{"compound": "bare β-Ga2O3(010)", "system": "etch step *Ga + *OH + HF(g) → *Ga-F + H2O(g) (HF turning OH into H2O; once the site has reacted with 1 HF), 1.37 nm² cell", "method": "r2SCAN+rVV10", "remark": "the surface is metastable, as it has a lower form", "Ga-F distance at the transition state (a bond that the reaction forms) [Å]": 2.08, "O-H distance at the transition state (a bond that the reaction forms) [Å]": 1.44, "fluorine–hydrogen separation in the transition state for the bond that breaks [Å]": 1.01, "O···Ga distance in the TS, shorter of the two bonds that break [Å]": 1.93, "transition-state O-Ga bond length, longer of the two bonds broken [Å]": 2.24}